DFT results

potassium silver carbonate [Ibca]
functional: r²SCANh
net spin moment: 0.0 μ_B/atom

AuNa5O2Te [P4/mmm]
functional: r²SCAN
calculated lowest direct bandgap: 1.97 eV

Be2TiO4 [R-3]
functional: HSE06
formation energy: -2.9 eV atom⁻¹

Al3Y5 [P63/mcm]
functional: PBE
formation energy: -0.3 eV atom⁻¹

cubic rubidium hexafluorogermanate
functional: HSE06
calculated energy band gap: 8.9 eV

GaTeBr [Pnnm]
functional: PBE
mass density: 4.19 g/cm³
E_compound − E_competing phases: -37 meV/atom
E_coh per atom: 2.74 eV atom⁻¹
experimental value: GaTeBr (phase not stated): density = 4.83 g/cm³

Al4LaKSi4 [P-3m1]
functional: r²SCAN
net spin moment: 0.0 μ_B/atom

MnRbF4 [P21/c]
functional: r²SCAN+U
mass density: 3.91 g/cm³
E_compound − E_competing phases: -23 meV/atom

Ni2Th2I [P63/mmc]
functional: r²SCAN+rVV10
calculated energy band gap: 0.0 eV

HfCd2F8 [I-42m]
functional: HSE06
B (HSE06): 102 GPa
G_HSE06: 31 GPa
HSE06 Young's modulus: 84 GPa

Hg6Cs2S7 [P42nm]
functional: HSEsol
calculated energy band gap: 1.2 eV
experimental value: band gap = 1.61 eV

CoF4 [I4/mmm]
functional: r²SCAN+U
formation energy: -1.7 eV atom⁻¹